DFT (PBEsol) run on CuO [P42/mmc], Co substituting for Cu, 1 in 16 finished: density of states within about 0.4 eV of the Fermi level = 0.616 states/eV per atom, spin polarisation near the Fermi level = -6.65 %, net spin moment of the cell = 0.997 μB, largest spin moment on one atom = 0.790 μB
r2SCAN meta-GGA run on tetragonal Pt2NiAl3 [P-4m2, no. 115], Ga-on-Al substitution (site 1 of 3), 1 in 12 finished: density of states within about 0.4 eV of the Fermi level = 0.474 states/eV per atom
r²SCAN+SOC run on hexagonal Ta5Si3N [P63/mcm, no. 193] finished: density of states within about 0.4 eV of the Fermi level = 0.353 states/eV per atom
mBEEF run on tetragonal Mg2Rh5B2Ge [P4/mbm, no. 127] finished: density of states within about 0.4 eV of the Fermi level = 0.196 states/eV per atom